Calculated properties

1. Nb₁₆CuPt (Cmmm), ε_biax = +2.4% in the (010) plane: PET-OMat-S (machine-learned potential) E_strain 9.226 meV per atom, ⟨σ_∥⟩ (tension positive) 3.507 GPa
2. Sr₃MoO₆ (C2/m), uniaxially strained by -0.75% along [010]: PET-MAD-S 1.6 (machine-learned potential) E_strain 0.301 meV per atom, longitudinal stress in uniaxial tension (+) or compression (−) -0.886 GPa
3. Sn₄Ge₅Si₅ (R3m), ε_biax = +1% in the (0001) plane: vdW-DF2 E_strain 1.715 meV per atom, ⟨σ_∥⟩ (tension positive) 1.036 GPa
4. ruthenium(VIII) oxide (RuO₄) (C2/c), ε_biax = -1% in the (001) plane: LDA E_strain 0.434 meV per atom, ⟨σ_∥⟩ (tension positive) -0.565 GPa